PET-OMat-S (machine-learned potential) gives HfZrVTiO8 in Cmm2, orthorhombic an ω_max(Γ) of the simulation cell of 767.4 cm-1 and an enthalpy of mixing ΔH_mix from the Cmm2 end members HfZr2TiO8 and HfV2TiO8 of 19.20 meV/atom.
PBE gives Al3GaP4 in P-43m an ω_max(Γ) of the simulation cell of 425.1 cm-1 and an enthalpy of mixing ΔH_mix from the F-43m end members GaP and AlP of 2.253 meV/atom.
PBEsol gives Ge2TiSiN4O2 in P1, triclinic an ω_max(Γ) of the simulation cell of 970.9 cm-1 and an enthalpy of mixing ΔH_mix from the P21 end members GeSiN2O and GeTiN2O of 16.93 meV/atom.
r2SCAN gives Rb2TeBr3Cl3 in Fmm2, orthorhombic an ω_max(Γ) of the simulation cell of 262.4 cm-1.
r2SCAN gives Ac2O2BrCl in P4mm, tetragonal an ω_max(Γ) of the simulation cell of 492.3 cm-1 and an enthalpy of mixing ΔH_mix from the P4/nmm end members AcOCl and AcOBr of 4.99 meV/atom.
SevenNet-0 (machine-learned potential) predicts that Pb4SeS3 in Pm-3m has an ω_max(Γ) of the simulation cell of 76.39 cm-1 and an enthalpy of mixing ΔH_mix from the Fm-3m end members PbS and PbSe of 8.135 meV/atom.
PBEsol predicts that chalcopyrite-type ZnGeP2 has an ω_max(Γ) of the simulation cell of 389.8 cm-1.
PET-MAD-S 1.6 (machine-learned potential) gives KNa2Au3Sb2 in R3m, rhombohedral an ω_max(Γ) of the simulation cell of 193.9 cm-1.